Al<sub>6</sub>TiSc (space group P-6m2) by r2SCAN meta-GGA -> unscreened free-electron (Drude) plasma energy 3.76 eV, smallest principal value of unscreened ħω_p 3.23 eV, lowest volume plasmon energy E<sub>p</sub> 16.13 eV, solar absorptivity of the opaque material 41 %, T<sub>vis</sub> of a 10 nm film 16 %, width of the photon-energy range with hyperbolic dispersion 0.00 eV
GaAu<sub>2</sub>BaGe (space group I-4m2) by r2SCAN meta-GGA -> wavelength of the reflectance dip 550 nm, minimum reflectance of the dip 56 %
Mg2Co12P7 (space group P-6) by r2SCAN meta-GGA -> Co 3d projected DOS at the Fermi level (states/eV per Co atom) 0.58, P 3p projected DOS at the Fermi level (states/eV per P atom) 0.17
La2Ir2Ge (space group C2/c) by r2SCAN meta-GGA -> cell volume per atom 22.1 A^3/atom